DFT results

According to MACE-MPA-0 (machine-learned potential), PtPd₂CoSi₄ (Pm) has a V/N of 14 Å³ per atom.